Computed values

gas-phase reaction [Zr(NMe2)4]2 → 2 Zr(NMe2)4
functional: r2SCAN-D4//PBE0-D3(BJ)
remark: not checked against measurements
dissociation enthalpy at 298 K: 66.3 kJ/mol